Simulation summary

Task: estimate the r²SCAN result for a Zn atom (bonded to 5 O; to 4 O without the defect; 2.66 Å from the defect) at interstitial H (charge -1; as a hydroxyl; nearest metals Zn at 2.5 Å, Zn at 2.7 Å, In at 2.7 Å, In at 3.0 Å and In at 3.0 Å) in indium zinc oxide (amorphous, 2 In per 1 Zn) (remark: such values missed their lab check; a learned potential made the glass; the structure isn't a minimum in HSE06; it may ionize in a larger cell; metals trap two of the electrons, and in HSE06 such forms are almost never as stable as charge +1; includes a lasting rearrangement of the glass).
Answer: quadrupole coupling C_Q of ⁶⁷Zn -24.7 MHz and field-gradient asymmetry η 0.36

Task: estimate the ωB97M-V/C-PCM//B3LYP-D4 result for F⁻-mediated splitting of Si(GeH3)(OH)2-GeH3 (SiGe model cluster) at its Si–Ge bond under aqueous conditions (1 further explicit water, etchant at 1 mol/L, associative path) (remark: this method missed its lab check; with so few waters the barrier may be far off; ωB97M-V's barriers for Ge and SiGe are far above those from measured etch rates).
Answer: Gibbs energy barrier at 25 °C (largest rise from the reactants or any minimum reached first) 24.9 kJ/mol and log10 of the Eyring rate per bond in s⁻¹ (25 °C, 1 mol/L of etchant) 8.4

Q: What does r²SCAN give for an O atom (bonded to 3 In and 1 Ga; 3.30 Å from the defect) at an O vacancy (charge 0; the missing O was bonded to 2 In and 1 Zn; nearest metals In at 2.0 Å, Zn at 2.3 Å, In at 2.6 Å, Zn at 2.6 Å and In at 3.0 Å) in amorphous In-Ga-Zn-O (In:Ga:Zn = 2:1:3) (remark: not checked against measurements; a learned potential made the glass; it may ionize in a larger cell; with the core hole its sign may differ)?
A: The initial-state O 1s binding-energy shift (relative to its element's mean in the defect-free film) is 0.27 eV and the initial-state O 1s binding-energy shift (relative to the same atom without the defect) is -0.04 eV.

Q: What does PBEsol on r2SCAN+rVV10 geometries give for a shorted capacitor of polar (Pca21) Hf0.5Zr0.5O2 (001) between Zr(0001) electrodes (8 cation planes thick, ordered alloy, hcp Zr strained to fit the film, abrupt single-domain model, polarization counted from cubic fluorite) (remark: not checked against measurements; the electrode is strained by up to 6.6%; an electrode reconstructed)?
A: The out-of-plane electric field in the film (negative if it opposes the polarization) is 3.3 MV/cm.

Task: estimate the rev-vdW-DF2 result for the band of the O-H stretch of hydrogen-bonded OH bonded to Si (one mode per cell) at the reacting site after the step O-SiMe3* + MoO2Cl2 → O-MoO2Cl* + SiMe3Cl (earlier: SiMe3(NMe2) binds at O-H and loses NMe2 as HNMe2) on (101) surface of α-cristobalite SiO2 with 4.9 Q³ silanols/nm² (1.6 nm² cell) (remark: such values missed their lab check in r2SCAN+rVV10; the product may have lower forms).
Answer: harmonic wavenumber 3411 cm-1

Q: What does HSE06 give for a Ge-for-Hf substitution (Ge_{Hf}) in hafnon (HfSiO4) (net spin 1 μB at charge -1 and 0 μB at charge -2) (remark: one charge is never the lowest (negative U))?
A: The mass-weighted displacement ΔQ between the charge states (-1/-2) is 3.13 amu^½ Å and the largest displacement of an atom between the charge states (-1/-2) is 0.24 Å.

Q: What does ωB97X-D3(BJ) give for the post-reaction complex for the gas-phase ligand metathesis TaH3F2 + SiH4 → TaH4F + SiH3F (singlet)?
A: The Ta-F distance (bond that the reaction breaks) is 3.85 Å, the Ta-F Mayer bond order (bond that the reaction breaks) is 0.02, the Si-H distance (bond that the reaction breaks) is 1.78 Å, the Si-H Mayer bond order (bond that the reaction breaks) is 0.36, the Ta-H distance (bond that the reaction forms) is 1.82 Å and the Ta-H Mayer bond order (bond that the reaction forms) is 0.58.

Task: estimate the B3LYP-D4/C-PCM with 12 explicit outer waters result for aqueous [Ta(C3H2O4)(C3H3O4)(OH)3]⁻ (octahedral, singlet, ligand bound by 3 carboxyl O, protonated at carboxyl O; ligand, in any protonation state: malonate).
Answer: mean bond length from Ta to the ligand's carboxyl O 2.098 Å, mean bond length from Ta to hydroxide 1.916 Å, number of hydrogen bonds donated to the outer waters 3 and number of hydrogen bonds accepted from the outer waters 8

Q: What does transition-state theory with Eckart tunneling on ωB97M-V//ωB97X-D3(BJ) give for the formation of CoO(CH2CHCH2)(CO)2 and N2 from Co(CH2CHCH2)(CO)2 and N2O by gas-phase O-atom transfer (remark: this method missed its lab check on rates; needs a change of spin, so may be far slower; another path, which needs no crossing of spins, may set the rate; a far lower saddle may exist)?
A: The log10 of the rate constant in cm³ molecule⁻¹ s⁻¹ (100 °C, triplet path, high-pressure limit) is -25.2, the log10 of the rate constant in cm³ molecule⁻¹ s⁻¹ (200 °C, triplet path, high-pressure limit) is -22.5, the log10 of the rate constant in cm³ molecule⁻¹ s⁻¹ (300 °C, triplet path, high-pressure limit) is -20.7 and the log10 of the rate constant in cm³ molecule⁻¹ s⁻¹ (400 °C, triplet path, high-pressure limit) is -19.4.

Task: estimate the r²SCAN result for substitutional Hf on the Ta site in amorphous Ta50N32O18 (mean over sites) (remark: a learned potential made the glass).
Answer: Bader charge of Hf 1.70 e, Bader volume of Hf 12.1 Å³, magnetic moment of Hf 0 μB and distance from Hf to its nearest atom 2.11 Å

Task: estimate the PBEsol ΔSCF on r2SCAN+rVV10 geometries result for an N atom (in C7H13HfN2; bonded to 2 C and Hf; accepting an H bond from N) of the adsorbed product of the step N-Hf(C5H5)(NMe2)2* + NH3 → N-Hf(C5H5)(NH2)(NMe2)* + HNMe2 (earlier: HfCp(NMe2)3 binds at N-H and loses NMe2 as HNMe2) on β-Si3N4(0001) slab terminated by 6.0 NH2 and 6.0 NH per square nanometer of surface (coverage 0.67 per nm²) (remark: not checked against measurements; the product may have lower forms).
Answer: core-level N 1s binding-energy shift (relative to N bonded to 2 C and Hf in gaseous HfCp(NMe2)3, a mean over 3 such atoms) -1.08 eV

Task: estimate the rev-vdW-DF2 result for the reaction Al(N(CH3)2)2* → Al(N(CH3)2)* + N(CH3)2* on Al-terminated D023-ZrAl3(110) (remark: this method puts whole depositions too far uphill).
Answer: reaction energy (each species adsorbed separately) 0.03 eV

Q: What does PW6B95-D3(BJ)//ωB97X-D3(BJ) (ωB97X-V for some structures) give for the pre-reaction complex of the gas-phase ligand exchange WH3(O)Cl + AlH3 → WH4(O) + AlH2Cl (singlet) (remark: not checked against measurements)?
A: The enthalpy at 298 K relative to the separated reactants is -124.1 kJ/mol.

Q: What does r2SCAN+rVV10//rev-vdW-DF2 give for the SiHI2 adsorbate on the Si termination of TaSi2(10-12) with an existing N(CH3)2 adlayer (3.9 N(CH3)2 nm⁻²) (1.53 nm² cell) (remark: the same calculation in rev-vdW-DF2 missed its lab check on clean surfaces; the layer rearranges into a higher form than its reference, and a lower one may exist; an adsorbed state may be short-lived)?
A: The change in adsorption energy from the clean surface (positive if weaker) is 1.10 eV.

Task: estimate the r²SCAN result for Sr-substituted polar orthorhombic Hf0.5Zr0.5O2 with Sr on 3.12% of cation sites and 1.56% of the O sites vacant to compensate it ((111) film at -2% biaxial strain, one quasi-random Zr16Hf15SrO63 cell, uniform polarization reversal with oxygen crossing the cation planes, through Pbcm) (remark: not checked against measurements).
Answer: switching barrier 142.2 meV per formula unit, energy of the reversed state relative to the start, with the dopants left in place -0.1 meV per formula unit and spontaneous polarization (half the charge switched along c) 64.6 μC/cm²

Task: estimate the transition-state theory on rev-vdW-DF2//r2SCAN+rVV10 result for the reaction CH3* + H* → CH4(g) (recombinative desorption) at two top atoms that face each other across a trough (Al-CH3 and Sb-H) on otherwise clean AlSb(110) surface (1.61 nm² cell) (remark: r2SCAN+rVV10 missed its lab check on barriers).
Answer: log10 of the rate constant of crossing the barrier in s⁻¹ (400 °C) 5.0, log10 of the rate constant of crossing the barrier in s⁻¹ (550 °C) 6.3 and log10 of the rate constant of crossing the barrier in s⁻¹ (700 °C) 7.2

Q: What does binary-encounter-Bethe (BEB) theory on G0W0 levels//ωB97X-D3(BJ) give for gaseous Ta(tBu)F4 (name: (tert-butyl)tetrafluorotantalum) (remark: not checked against measurements)?
A: The total electron-impact ionization cross section at 100 eV is 19.4 Å², the total electron-impact ionization cross section at 200 eV is 16.5 Å², the total electron-impact ionization cross section at 500 eV is 10.3 Å² and the total electron-impact ionization cross section at 1000 eV is 6.40 Å².

Q: What does r²SCAN give for an O atom (bonded to 1 In and 2 Ga; 3.14 Å from the defect) at an O vacancy holding one H (charge -1; as H on metal; the missing O was bonded to 1 In and 2 Ga; nearest metals Ga at 1.5 Å, In at 1.6 Å, Ga at 2.3 Å, Ga at 3.3 Å and In at 3.4 Å) in indium gallium oxide (amorphous, 1 In per 2 Ga) (remark: such values missed their lab check; a learned potential made the glass; metals trap two of the electrons, and in HSE06 such forms are almost never as stable as charge +1)?
A: The quadrupole coupling C_Q of ¹⁷O is 5.60 MHz and the field-gradient asymmetry η is 0.21.

Task: estimate the HSE06 on r2SCAN geometries result for substitutional P on the As site at the Ga-core 30° Shockley partial in GaAs in No. 216 (Burgers vector 1/6⟨112⟩, line along ⟨110⟩, glide plane (111), core structure: glide set, with its core atoms paired along the line, one defect per 16.0 Å of line) (remark: the same calculation in r2SCAN missed its lab check in Si).
Answer: binding energy to the dislocation (positive if they attract, charge 0) 0.08 eV

Task: estimate the HSE06 result for the Al–H complex (Al_{Zr}–H_{i}) in monoclinic ZrO2 in No. 14 (charge -1, spin 1/2, about C1 symmetry, nucleus: Zr with 7 O at 2.08 to 2.25 Å, 3.31 Å from the atom with the most spin) (remark: hardly checked against measurements for such a metal; this charge is never the stable one; the orbital term is left out, and may be large; the isotropic part lacks core polarization).
Answer: axial ⁹¹Zr hyperfine coupling b (A∥ = a + 2b) -4.80 MHz

Task: estimate the r²SCAN result for non-polar orthorhombic (Pbcn) Hf0.5Zr0.5O2 with S on 6.25% of the anion sites (stress-free, one quasi-random Hf16Zr16O60S4 cell) (remark: not checked against measurements).
Answer: calculated band gap (counting any defect levels) 3.60 eV

Q: What does PBEsol ΔSCF on r2SCAN+rVV10 geometries give for a surface In atom (bonded to 3 As, and to 2 F of the adsorbate; 2.4 Å below the adsorbate-free surface's top heavy atom) beside reacted ClF3 (split into Cl (on As and In), F (on Ga), F (on In) and F (on Ga and In)) on bare, unpassivated (110) In0.5Ga0.5As (coverage 0.69 per nm²) (remark: its lab check passed, but had no case like this; the alloy is an ordered stand-in; other products may be lower)?
A: The core-level In 3d5/2 binding-energy shift (relative to the substrate's own line) is 0.15 eV.

Task: estimate the HSE06+D3(BJ) result for V_O near the interface of amorphous Al2O3 deposited on monolayer WSe2 (4.3 Å into the amorphous Al2O3 from interface 2, at a site bonded to 3 Al) (remark: one site in one model; a metastable level; this method missed its lab check; includes rebonding).
Answer: vertical level above valence band of monolayer WSe2 (charge 0 to +1) -0.44 eV, relaxation energy after the vertical transition (charge 0 to +1) 1.71 eV and mass-weighted displacement ΔQ between the charge states (+1/0) 6.2 amu^½ Å

Q: What does r2SCAN+rVV10 on rescaled r2SCAN geometries give for a He interstitial (He_{i}) in AlNi3 in No. 221 (under 1 bar of He, if no compound forms) (remark: not checked against measurements; run without spin, though r2SCAN would give the crystal moments)?
A: The log10 of the solubility in He atoms per host atom (100 °C) is -65.0, the log10 of the solubility in He atoms per host atom (400 °C) is -38.7 and the log10 of the solubility in He atoms per host atom (800 °C) is -26.4.